Computed values

With r2SCAN, we obtain for RbBSe$_3$ (P2$_1$/c) ((100) plane strained biaxially by +1.6%, remaining dimensions unchanged) an electron effective mass of 1.02 m_0.
With RPBE, we obtain for Zr3PtS8 (R-3m) (remark: doubtful: it includes the strain energy of another functional's geometry) a ΔH$_f$ of -1.1 eV per atom.
Calculations on ReHfS$_2$Te$_2$ (Imm2) ((001)-plane biaxial strain: +2%) with PBE yield a cell length a of 7.030 Å, a b of 8.320 Å, a unit-cell edge length c of 10.45 Å, a density of 7.433 g/cm^3, a nearest-neighbor distance averaged over all atoms of 2.550 Å and a shortest Hf–neighbor distance in the first coordination shell of 2.439 Å.
With PBE+U, we obtain for Ga$_{10}$NiGd$_2$ (I4/mmm) a highest spin moment of any atom of 6.930 μB.
Calculations on TaLuO$_4$ (P-4m2) with PBE yield a hole conductivity effective mass (directional harmonic mean) of 1.530 m_0.
With PBE, we obtain for delafossite AlAuO$_2$ (R-3m) a ΔH$_f$ of -1.6 eV per atom.
With TPSS, we obtain for GaHgSSe (R3m) (remark: doubtful: it includes the strain energy of another functional's geometry) a ΔH$_f$ of -0.1 eV per atom.
Calculations on K$_6$CSe (P-6m2) with PBEsol (remark: doubtful) yield a density of states N(E) averaged over approximately E$_F$ ± 0.2 eV of 0.449 states/eV per atom.